DFT results

| formula | symmetry | method | result |
|---|---|---|---|
| TiBi2 | Fddd | r²SCAN | density 10.61 g/cm³; energy above competing phases 3 meV/atom; cohesive energy 3.24 eV/atom; states at Fermi level 0.40 per eV per atom |
| ordered InAs0.25P0.75 | P63mc | r2SCAN+rVV10 | net moment 0.0 μB/atom |